Computed values

r2SCAN meta-GGA predicts that Zn2Cd2Se3Te [No. 6] has a density ρ of 5.500 g cm⁻³, a mean distance to the closest neighbouring atom of 2.552 Å, an a-axis lattice constant of 7.032 Å, a unit-cell parameter b of 4.229 Å, a length of lattice vector c of 7.311 Å and a lattice parameter β (conventional cell) of 90.04 degrees.
SevenNet-0 (machine-learned potential) gives B3GaP4 [No. 156] an atomic volume of 13.5 A^3/atom.